At the DFT (PBE) level, YAgO2 in P-6m2, no. 187 (initial space group P-6m2) shows a cell parameter a of 4.022 Å, a lattice parameter c of 4.659 Å, a ρ of 5.821 g/cc, an average distance from each atom to its closest neighbor of 2.322 Å and a minimum pair distance r_min around Ag sites of 2.322 Å.
According to DFT (PBEsol), a sheet of FeBrCl (remark: without LO-TO splitting) has a highest Γ-point phonon frequency of 271 cm-1.
At the DFT (PBEsol) level, Sr6Ru2ZnO12 in C2/m, no. 12 (-1.2% biaxial strain parallel to (001)) shows a theoretical bandgap of 0.0 eV.
At the GFN1-xTB (tight binding) level, InGa2N3 in Cm, no. 8 (-1% biaxial strain parallel to (100)) shows a mean atomic volume of 14 A^3/atom.